DFT results

rev-vdW-DF2 run on HfLi2S3 (space group Immm) (remark: the crystal is unstable) finished: energy to give off solid S = 2.01 eV per atom
rev-vdW-DF2 run on TiNa2S3 (space group C2/m) finished: energy to give off solid S = 1.22 eV per atom, mass that the first step gives off as S = 5.6 %
DFT (r2SCAN) run on ThCuKS3 (space group Cmcm) finished: energy to give off solid S = 1.48 eV per atom, mass that the first step gives off as S = 3.7 %
r2SCAN+rVV10 run on VCu2CsS4 (space group Pma2) finished: energy to give off solid S = 0.93 eV per atom, mass that the first step gives off as S = 9.7 %